First-principles data

| crystal | space group | theory | remark | formation enthalpy [eV per atom] |
|---|---|---|---|---|
| MgAuB4 | P6/mmm, #191 | mBEEF | - | 0.2 |
| Co4Pt5 | I4/mmm, #139 | DFT (PBEsol) | - | -0.1 |
| MgScRhPt | P-42m, #111 | LAK | doubtful: it includes the strain energy of another functional's geometry | -1.0 |
| V2Ir5Mn | Amm2 | DFT (r2SCAN) | doubtful | -0.5 |